Simulation summary

[HSE06] Fe9Al2In (P-3m1, trigonal): magnetic moment = 2.15 μB/atom
[PBEsol] bixbyite-type iron sesquioxide (remark: doubtful): magnetic moment = 0.84 μB/atom [observed: Fe2O3 (γ, Fd-3m): saturation moment per atom = 0.46 μB (extrapolated to 0 K)]
[TM] VGa4 (Im-3m, cubic), keeping the MnGa4 lattice: magnetic moment = 0.10 μB/atom
[PBEsol] KRbU2O6 (Fm-3m, cubic), +3% axial strain along [111] at fixed cross-section: magnetic moment = 0.20 μB/atom
[WC] NbFe2 (Fd-3m, cubic): magnetic moment = 0.53 μB/atom
[PBEsol] FeSnAl (I4mm, tetragonal): magnetic moment = 0.33 μB/atom
[r2SCAN] FePtNi4 (C2/m, monoclinic), under +3.6% shear between [001] and [010]: magnetic moment = 1.04 μB/atom
[PBEsol] MnIr2Ga (Fm-3m): magnetic moment = 1.01 μB/atom
[r2SCAN] RbEuSe2 (R-3m): magnetic moment = 1.50 μB/atom
[HSE06] Pb2MnZnO2SeS (P3m1, trigonal): magnetic moment = 0.62 μB/atom
[PBEsol] Co4AgFe (Pmm2): magnetic moment = 1.52 μB/atom
[PBEsol] ZrTiV2Pd12 (I4/mmm, tetragonal): magnetic moment = 0.17 μB/atom
[TASK] LiSc2RuO6 (C2/m, monoclinic): magnetic moment = 0.30 μB/atom
[r2SCAN] Cr2Ru3Sn (P4/mmm, tetragonal): magnetic moment = 0.66 μB/atom
[HSE06] B2 CoFe: magnetic moment = 2.47 μB/atom [observed: saturation moment per atom = 2.5 μB (ordered CsCl type, 298 K, atomically ordered, approximate value)]
[r2SCAN] CoNi2Cu3Al6 (Pm): magnetic moment = 0.06 μB/atom
[r2SCAN] Ru2Al2Co (R3m, rhombohedral): magnetic moment = 0.34 μB/atom
[LDA] V2Pt2Se5Te3 (P3m1, trigonal), keeping the Ta2Pt2Se5Te3 lattice: magnetic moment = 0.20 μB/atom
[GAM] Ba2YFe3O8 (P4/mmm, tetragonal): magnetic moment = 1.02 μB/atom
[PBEsol] Co2O3 (Cmcm) (remark: not the ground state): magnetic moment = 0.66 μB/atom
[r2SCAN+rVV10] Mn2Co3PtNi2 (Pmm2): magnetic moment = 1.82 μB/atom
[PBEsol] Pb2MnO3 (P-3m1, trigonal), keeping the Ba2MnO3 lattice: magnetic moment = 0.83 μB/atom
[LAK] CrAl2 (Pnma, orthorhombic), alternating spin-up and spin-down (010) planes: magnetic moment = 0.00 μB/atom
[SCAN] CaMnCl6 (R-3, rhombohedral): magnetic moment = 0.38 μB/atom
[PBEsol] HfMn3Ga8 (P3m1), at 6 GPa: magnetic moment = 0.75 μB/atom
[r2SCAN-L] ErZrCo2 (Fm-3m): magnetic moment = 1.03 μB/atom
[PBE+U] RbB2VO6 (Pmn21, orthorhombic): magnetic moment = 0.00 μB/atom
[WC] PuGa2 (P6/mmm, hexagonal), (11-20) plane strained biaxially by +2.25%: magnetic moment = 1.87 μB/atom
[rev-vdW-DF2] Fe2Ag3Ge (P63/mmc, hexagonal): magnetic moment = 0.96 μB/atom
[WC] Mn2FePd6 (Fmmm, orthorhombic), under +4.5% shear between [100] and [010] (remark: not the ground state): magnetic moment = 1.37 μB/atom
[LDA] Cr2CoGe (F-43m, cubic) (remark: doubtful): magnetic moment = 0.26 μB/atom
[PBEsol+SOC] PuIn2 (Cmmm, orthorhombic), (100) plane strained biaxially by +0.75% (remark: not the ground state): magnetic moment = 0.00 μB/atom